Formula  System  Theory  Remark  E_kin,n of the outgoing fragment at 150.11 fs [eV]  E_kin,n of the outgoing fragment at 184.43 fs [eV]  E_kin,n of the outgoing fragment at 214.43 fs [eV]  E_kin,n of the outgoing fragment at 243.85 fs [eV]  E_kin,n of the outgoing fragment at 274.93 fs [eV]
amorphous HfO2 with 6.7 OH per nm², then with OH replaced by Br at 0.8 per nm²  recoil ejection of HfBr from the surface, 15.79 eV recoil of HfBr as a whole along the outward surface normal, 6 Hf-O bonds to the surface, Hf 2.37 Å below the highest atom, 1.19 nm² cell, 0 K, single trajectory, departing fragment = kicked atoms plus any ligands still attached, minus any atoms that broke away  r2SCAN molecular dynamics  may be off, as the trajectory didn't conserve energy well; a learned potential made the glass  2.92  3.10  3.96  3.79  3.14